Simulation summary

Compound & Case & Functional & Remark & Ground-state Bader charge of Br [e] & Bader atomic charge q(Br) in the core-hole final state, hole charge counted [e] & Adsorbate Bader electron gain in the core-hole state (overstates charge transfer) & Difference between the highest and lowest initial-state Br 3d5/2 shifts of like atoms [eV] \\
\hline
p(2×2)-O/Ir(111) (0.25 ML, fcc hollow) & Br atom (bonded to Ti, and to Ir of the surface; one of 3 alike) of intact adsorbed TiBr4, coverage 0.98 × 10¹⁴ cm⁻² & r²SCAN on r²SCAN+rVV10 geometries & at best metastable, as a reacted form is lower; a bond of the surface opens & -0.38 & 0.06 & 0.64 & 0.34 \\